Calculations on an F atom (in C4HF6; bonded to C, and to Hf of the surface) of reacted hexafluorobutadiene (turned into C4HF6 (with H from the slab, on Hf and O)) on hydroxylated monoclinic HfO2(001), with 7.6 bridging OH per nm² (coverage 0.95 per nm²) with HSE06 ΔSCF on r2SCAN+rVV10 geometries (remark: its lab check passed, but had no case like this; other products may be lower) yield a binding energy E_b of the fluorine 1s level with respect to the vacuum level of the surface without adsorbates (calibrated to one measured line) of 692.09 eV. Calculations on the cleavage of the Si–O bond by HF in water for the Si(GeH3)3-OH cluster model of SiGe (1 M etchant, 3 more waters treated explicitly, associative channel) with ωB97M-V/SMD//B3LYP-D4 (remark: this method missed its lab check) yield an activation free energy at 25 °C (largest rise from the reactants or any earlier minimum) of 62.0 kJ mol⁻¹, a log10 k (Eyring, per bond, k in s⁻¹, 25 °C, 1 M etchant) of 1.9 and a per-bond log_10(k_TST/L mol⁻¹ s⁻¹) at 25 °C in the dilute limit of 1.9.